Crystal & Symmetry & Case & Functional & Remark & Result \\
\hline
RbSc2Cl7 & #65 & - & r2SCAN & - & lowest optical phonon at the zone centre (negative if imaginary) 44.34 cm⁻¹; mean electronic relative permittivity 3.450; long-wavelength refractive index (mean over directions) 1.857 \\
VSe & P-6m2 & - & PBEsol & - & elastic Debye temperature 499.2 K \\
InGa4Al2Sb7 & #160 & - & PBEsol & doubtful & lattice thermal conductivity across the c axis at 300 K 14.59 W/(m K); lattice thermal conductivity along the c axis at 300 K 9.746 W/(m K) \\
InScO3 & #194 & same cell size and shape as InGaO3 & LDA & - & shear modulus (Hill average) 65.33 GPa; Young's modulus (Hill average) 181.2 GPa; elastic constant C11 384.1 GPa; elastic constant C12 291.4 GPa; elastic constant C13 175.7 GPa \\
TaNb2W2Ru & #65 & - & HSE06 & - & formation energy -0.09 eV per atom \\
ordered PrZnAl2Si0.5Ge0.5 & #38 & - & PET-OMat-S (machine-learned potential) & without LO-TO splitting & highest zone-center phonon frequency 327 cm⁻¹ \\
MgGa2Se3Te & #1 & ε_[010] = +1.5%, uniaxial & PBEsol & - & volume 26.7 Å³ per atom \\
ScZrTi2P2 & #107 & - & PET-OMat-S (machine-learned potential) & without LO-TO splitting & highest zone-center phonon frequency 351 cm⁻¹ \\
Sr3PbSe4 & #123 & (001) in-plane biaxial strain of -0.5% & PBEsol & - & volume 29.2 Å³ per atom \\
BN & #216 & ε_[001] = +2%, uniaxial & r2SCAN+D3(BJ) & - & energy relative to the unstrained cell 5.574 meV/atom; uniaxial stress, positive in tension 15.36 GPa \\
Y4Au3Zn & #123 & - & r2SCAN+SOC & - & formation energy -0.83 eV per atom \\
CaAl2S4 & #166 & +4.5% [1-100]/[0001] shear strain & rVV10 & - & energy relative to the unstrained cell 2.125 meV/atom; shear stress 0.691 GPa \\